Pbcn Mo2C(010) on Pmc21 ScAlN2(010) [wurtzite (10-10)]; r²SCAN+rVV10 (remark: this method failed a lab check: work of separation); ideal work of separation (W_sep) 2.70 J/m²
HgAgCsCl4 (space group P2_1/m); r²SCAN+rVV10; electric field gradient V_zz at Hg 22.1 ×10²¹ V/m²; electric field gradient asymmetry η at the mercury nucleus 0.86; abs(C_Q) for Hg 207 MHz; highest nuclear quadrupole resonance frequency of mercury 115 MHz
Ga4IrSc (space group Cmcm), 193Ir nuclear gamma resonance (NGR) spectrum; r2SCAN meta-GGA; Ir quadrupole splitting 2.22 mm/s; electric field gradient V_zz at Ir 14.1 ×10²¹ V/m²; electric field gradient asymmetry η at the iridium nucleus 0.38
PtNi2Si2 (space group P4/mbm); r2SCAN meta-GGA; electric field gradient V_zz at Pt -3.59 ×10²¹ V/m²; electric field gradient asymmetry η at the platinum nucleus 0.00
Zr3Ba4O10 (space group I4/mmm), Nb substituting for Zr (Nb_Zr), 2a site at x = 0, y = 0, z = 0, growth conditions giving the lowest defect formation energy; r²SCAN with HSE06 band edges (remark: further charges may be stable); midgap formation energy -1.44 eV
Ba3Sc2O5F2 (space group I4/mmm), electrons; HSE06 with spin–orbit coupling; S (300 K, doping 1e+18 cm⁻³) -472 μV/K; S (300 K, doping 1e+19 cm⁻³) -280 μV/K; S (300 K, doping 1e+20 cm⁻³) -109 μV/K; S (300 K, doping 1e+21 cm⁻³) -68 μV/K
CuIr2Ti3 (space group Cmmm), 193Ir nuclear gamma resonance (NGR) spectrum; r2SCAN meta-GGA; Ir quadrupole splitting -0.22 mm/s; electric field gradient V_zz at Ir -1.36 ×10²¹ V/m²; electric field gradient asymmetry η at the iridium nucleus 0.61
SrBa2SeO6 (space group Fm-3m), vanadium substituting for Sr; r²SCAN with HSE06 band edges (remark: further charges may be stable); (+1/-1) defect level above the top of the valence band 3.05 eV; (+1/-1) defect level below the bottom of the conduction band 1.51 eV
Na3VBr6 (space group C2); r²SCAN with spin–orbit coupling; m_L(V) with the spin axis along [1 0 0.06] -0.032 Bohr magnetons
ordered Ba0.6Sr0.4TiO3 (space group C2/m), r²SCAN-relaxed geometry; G0W0@r²SCAN; calculated electronic band gap 3.26 eV [measured: Ba0.6Sr0.4TiO3 (alloy, Pm-3m): optical gap 3.1 eV (ceramic, UV-vis absorption)]
Tl(0001)/Pb-terminated PbTiO3(100) stack; r²SCAN+rVV10; equilibrium interface separation d_eq 3.02 Å
zinc orthosilicate-II, interstitial Si (Si_i), under the most favorable growth conditions for the defect; r²SCAN with HSE06 band edges; formation energy at the VBM for charge state +2 -1.08 eV
Zn3AuHf (space group Pnma), 197Au nuclear gamma resonance (NGR) spectrum; r2SCAN meta-GGA; Au quadrupole splitting 2.52 mm/s; electric field gradient V_zz at Au 22.1 ×10²¹ V/m²; electric field gradient asymmetry η at the gold nucleus 0.68
GaHgSbTe (space group R3m); r²SCAN+rVV10; 1D u_rms(Hg) at 0 K 0.047 Å; 1D u_rms(Ga) at 0 K 0.047 Å; 1D u_rms(Sb) at 0 K 0.041 Å; 1D u_rms(Te) at 0 K 0.043 Å
oxygen (O) (space group Fmmm); r²SCAN+rVV10; electron DOS effective mass 6.0 m_e; effective density of states in the conduction band at room temperature 3.6e+20 per cm³; spacing of the two lowest conduction bands in the spin channel of the CBM 0.26 eV; hole mass 4.0 m_e; m*_DOS,h 6.5 m_e; VB effective density of states at room temperature 4.2e+20 per cm³
VTiNaF6 (space group C2/c); r²SCAN with spin–orbit coupling; m_L(Ti) with the spin axis along [−0.73 0 1] -0.011 Bohr magnetons; m_L(V) with the spin axis along [−0.73 0 1] -0.027 Bohr magnetons; m_L(Ti) with the spin axis along [1 0 0.24] -0.012 Bohr magnetons; m_L(V) with the spin axis along [1 0 0.24] -0.025 Bohr magnetons
cubic perovskite strontium metasilicate, Co substituting for Sr (Co_Sr), under the most favorable growth conditions for the defect; r²SCAN with HSE06 band edges (remark: further charges may be stable); formation energy at the VBM for charge state +3 0.98 eV; formation energy at the VBM for charge state +1 0.84 eV
amorphous Si67La27Ba6 oxide; r²SCAN+U with HSE06's shift (remark: a learned potential made the glass); calculated Tauc gap 6.382 eV; refractive index (633 nm) 1.696
MnScGaS4 (space group Pnma); r²SCAN with spin–orbit coupling; magneto-crystalline anisotropy energy density K_MCA 0.015 MJ/m³; E_MCA 0.014 meV per magnetic atom
orthorhombic Sb2Se3 (space group Pnma), Te on Sb's site, site 4c at 0.25 0.25 0.44; HSE06 hybrid DFT (remark: further charges may be stable; The perfect crystal gains by a distortion that a defect or a carrier set off in another calculation, so it is probably unstable at 0 K, and these numbers are for the undistorted form); (+1/-1) defect level above the top of the valence band 0.62 eV; (+1/-1) defect level below the bottom of the conduction band 0.27 eV
Sc2MgS3 (space group P-3m1); r2SCAN meta-GGA; fraction of daylight transmitted by a 10-nm-thick film 62 %
InSb(110) deposited on YNiBi(110); r²SCAN+rVV10 with HSE06 band edges (remark: this method missed its lab check); band offset CBM(film) − CBM(substrate) -0.65 eV
SrCuNb2O6F (space group I-4m2); HSE06 with spin–orbit coupling; intrinsic Seebeck coefficient along the a axis at 600 K -1032 μV/K
HgAg2GeS4 (space group I-42m); GW (G0W0@r²SCAN); calculated electronic band gap 1.33 eV